Computed values

[r2SCAN+D3(BJ)-ATM] orthorhombic CaBaSrNSb (No. 47): formation energy referenced to the P4/mmm phases of SrCa2NSb and SrBa2NSb = 43.80 meV/atom
[r2SCAN+D3(BJ)-ATM] orthorhombic CaBa3Sr2N2Sb2 (No. 69): formation energy referenced to the P4/mmm phases of SrCa2NSb and SrBa2NSb = 20.29 meV/atom